Simulation summary

## Ga$_{2}$PAs (space group P3m1, no. 156), on the lattice of In2PAs
GGA-PBEsol results
bulk modulus: 21 GPa